DFT results

Task: estimate the PBEsol result for the (110) surface plane of Mn-Fe-Al compound MnFeAl2 (P4/mmm) (film thickness 8.1 Å).
Answer: mean NN distance 2.493 Å, film thickness measured between the outermost atomic centers 6.486 Å and minimum interatomic distance 2.459 Å

Task: estimate the PBE result for the (11-20) surface plane of EuGe2-type barium silicide (film thickness 8.2 Å).
Answer: mean NN distance 2.765 Å, film thickness measured between the outermost atomic centers 6.766 Å and minimum interatomic distance 2.373 Å